Compound  Method  Remark  Result
isolated Cu adatom at an Co-alloyed B-type step edge on Cu(111) (Co in alternate edge sites)  GGA-PBEsol  the same calculation in r2SCAN+rVV10 missed its lab check on barriers; the added element's arrangement is assumed  activation energy for adatom hopping on the upper terrace 0.064 eV; energy barrier for hops parallel to the step, at its lower edge 0.385 eV; hopping barrier for interlayer transport down the step, measured from the upper-edge site 0.440 eV; E_ES (hopping), descent saddle relative to terrace saddle 0.255 eV; step-edge (Ehrlich–Schwoebel) barrier for interlayer exchange, descent saddle minus terrace saddle 0.005 eV
isolated Rh adatom at an Sn-alloyed A-type step edge on Rh(111) (Sn in alternate edge sites)  GGA-PBEsol  the same calculation in r2SCAN+rVV10 missed its lab check on barriers; the added element's arrangement is assumed  activation energy for adatom hopping on the upper terrace 0.132 eV; energy barrier for hops parallel to the step, at its lower edge 0.703 eV; hopping barrier for interlayer transport down the step, measured from the upper-edge site 1.002 eV; E_ES (hopping), descent saddle relative to terrace saddle 0.866 eV; interlayer diffusion barrier by the exchange (push-out) mechanism, from the upper step edge 0.166 eV; step-edge (Ehrlich–Schwoebel) barrier for interlayer exchange, descent saddle minus terrace saddle 0.029 eV
Ir monomer at a close-packed step on Ta(110)  r2SCAN+rVV10  this method missed its lab check on barriers; the program warned about an electronic state; the slab's magnetism may be an artefact  activation energy for adatom hopping on the upper terrace 0.790 eV; hopping barrier for interlayer transport down the step, measured from the upper-edge site 1.870 eV; E_ES (hopping), descent saddle relative to terrace saddle 1.133 eV; interlayer diffusion barrier by the exchange (push-out) mechanism, from the upper step edge 0.755 eV; step-edge (Ehrlich–Schwoebel) barrier for interlayer exchange, descent saddle minus terrace saddle 0.018 eV
lone Ru adatom on stepped Ni(111) at the B step (triangular microfacet)  r2SCAN+rVV10  this method missed its lab check on barriers; the adatom is metastable, as it's lower once it enters or rearranges the surface  activation energy for adatom hopping on the upper terrace 0.109 eV; energy barrier for hops parallel to the step, at its lower edge 0.486 eV; hopping barrier for interlayer transport down the step, measured from the upper-edge site 0.735 eV; E_ES (hopping), descent saddle relative to terrace saddle 0.814 eV; interlayer diffusion barrier by the exchange (push-out) mechanism, from the upper step edge 0.012 eV; step-edge (Ehrlich–Schwoebel) barrier for interlayer exchange, descent saddle minus terrace saddle 0.092 eV
stepped Mo(110) with a single Mo adatom and a close-packed step having W at every second edge position  RPBE  the same calculation in r2SCAN+rVV10 missed its lab check on barriers; the added element's arrangement is assumed  activation energy for adatom hopping on the upper terrace 0.644 eV; energy barrier for hops parallel to the step, at its lower edge 0.708 eV; hopping barrier for interlayer transport down the step, measured from the upper-edge site 1.539 eV; E_ES (hopping), descent saddle relative to terrace saddle 1.181 eV; interlayer diffusion barrier by the exchange (push-out) mechanism, from the upper step edge 0.790 eV; step-edge (Ehrlich–Schwoebel) barrier for interlayer exchange, descent saddle minus terrace saddle 0.433 eV
isolated Ir adatom at an Bi-alloyed B-type step edge on Ir(111) (Bi in alternate edge sites)  r2SCAN+rVV10  this method missed its lab check on barriers; the adatom is metastable, as it's lower once it enters or rearranges the surface; it may sink or react before it hops; the added element's arrangement is assumed  activation energy for adatom hopping on the upper terrace 0.311 eV; energy barrier for hops parallel to the step, at its lower edge 1.091 eV; hopping barrier for interlayer transport down the step, measured from the upper-edge site 1.605 eV; E_ES (hopping), descent saddle relative to terrace saddle 1.274 eV; interlayer diffusion barrier by the exchange (push-out) mechanism, from the upper step edge 0.558 eV; step-edge (Ehrlich–Schwoebel) barrier for interlayer exchange, descent saddle minus terrace saddle 0.227 eV
lone Cu adatom on stepped Al(111) at the B step (triangular microfacet)  GGA-PBEsol  the same calculation in r2SCAN+rVV10 missed its lab check on barriers  activation energy for adatom hopping on the upper terrace 0.028 eV; energy barrier for hops parallel to the step, at its lower edge 0.454 eV; hopping barrier for interlayer transport down the step, measured from the upper-edge site 0.382 eV; E_ES (hopping), descent saddle relative to terrace saddle 0.332 eV; interlayer diffusion barrier by the exchange (push-out) mechanism, from the upper step edge 0.007 eV; step-edge (Ehrlich–Schwoebel) barrier for interlayer exchange, descent saddle minus terrace saddle -0.043 eV
single Ru adatom at a B step (with a triangular microfacet) of Ru(0001), with Ti in every third edge site  r2SCAN+rVV10  this method missed its lab check on barriers; the adatom is metastable, as it's lower once it enters or rearranges the surface; the program warned about an electronic state; functionals disagree on its spin; the slab's magnetism may be an artefact; the added element's arrangement is assumed  activation energy for adatom hopping on the upper terrace 0.604 eV; energy barrier for hops parallel to the step, at its lower edge 0.644 eV; hopping barrier for interlayer transport down the step, measured from the upper-edge site 0.977 eV; E_ES (hopping), descent saddle relative to terrace saddle 0.348 eV; step-edge (Ehrlich–Schwoebel) barrier for interlayer exchange, descent saddle minus terrace saddle -0.386 eV
a single Ir adatom at a close-packed step of W(110)  GGA-PBEsol  the same calculation in r2SCAN+rVV10 missed its lab check on barriers  activation energy for adatom hopping on the upper terrace 0.985 eV; energy barrier for hops parallel to the step, at its lower edge 0.708 eV; hopping barrier for interlayer transport down the step, measured from the upper-edge site 1.273 eV; E_ES (hopping), descent saddle relative to terrace saddle 0.532 eV; interlayer diffusion barrier by the exchange (push-out) mechanism, from the upper step edge 1.385 eV; step-edge (Ehrlich–Schwoebel) barrier for interlayer exchange, descent saddle minus terrace saddle 0.645 eV